compound	symmetry	method	result
As3PSn2Zn2	C2, monoclinic	MACE-MPA-0 (machine-learned potential)	bulk modulus 63 GPa
H6Na2Pd	Fm-3m, cubic	DFT (PBEsol)	lowest optical phonon frequency at Γ (imaginary shown as negative) 141.5 cm-1; mean high-frequency relative permittivity 3.639; long-wavelength index of refraction (isotropic average) 1.907; birefringence Δn (n_e − n_o) 0.000